Calculated properties

freestanding ZrO₂ membrane with (111) faces and 5 cation layers, derived from the polar oIII polymorph (Pca2_1), polar c axis, 1 O²⁻ moved from the negative face to the positive face per 1×2 surface supercell of 92 Å²; r2SCAN+rVV10 (remark: not checked against measurements; the k-mesh can miss a band edge); electron affinity χ of the positively poled surface, referenced to the bulk conduction band minimum 2.99 eV; electron affinity E_vac − E_C (bulk E_C, surface with negative bound polarization charge) 2.71 eV
(CH₃)₃CN(ads) → CH₃C(CH₂)(CH₃)N(ads) + H(ads) on Si-terminated tetragonal MoSi₂(112); r2SCAN+rVV10//rev-vdW-DF2 (remark: not checked against measurements; the surface itself rearranges); ΔE_r (each adsorbed species calculated separately) -0.52 eV
p(2×1)-O/Mo(110) (0.5 ML, threefold hollow), surface Mo atom (bonded to O and 10 Mo, and to Cl of the adsorbate; 1.1 Å below the adsorbate-free surface's top heavy atom; one of 2 alike) beside reacted SiH2Cl2 (split into ClH2Si (on O) and Cl (on Mo)), at a coverage of 0.89/nm²; r2SCAN+rVV10 (remark: other products may be lower); length of the Mo–O bond 2.07 Å; length of the shortest molybdenum–molybdenum bond 2.61 Å; longest Mo-Mo bond distance 3.23 Å; Mo–Cl(ads) bond length 2.68 Å
gas-phase dissociative ionization e⁻ + SnMe(NMe2) → Sn(NMe2) + CH3⁺ + 2 e⁻; ωB97M-V//ωB97X-D3(BJ) (remark: not checked against measurements); minimum energy thermochemically required for the reaction at 0 K 12.20 eV